First-principles data

Calculations on Ca₈Mn₁₅CoSb₁₆ (space group Cm) with hybrid DFT (HSE06) yield a computed energy band gap of 0.50 eV.